formula, theory, remark, on-terrace surface-diffusion hopping rate per path at 25 °C [s⁻¹], on-terrace surface-diffusion hopping rate per path at 100 °C [s⁻¹], on-terrace surface-diffusion hopping rate per path at 250 °C [s⁻¹], on-terrace surface-diffusion hopping rate per path at 400 °C [s⁻¹]
isolated Pt adatom at a close-packed step of the Pt(100) surface, transition-state theory on r2SCAN+rVV10, this method missed its lab check on barriers; the program warned about an electronic state, 1.1e-06, 0.0051, 79, 17000